First-principles data

According to PBE+D3(BJ), ordered MgBr0.5Cl1.5 (space group No. 8) has an average distance from Br to its 3 nearest neighbors of 2.642 angstrom and an average distance from Cl to its 3 nearest neighbors of 2.511 angstrom.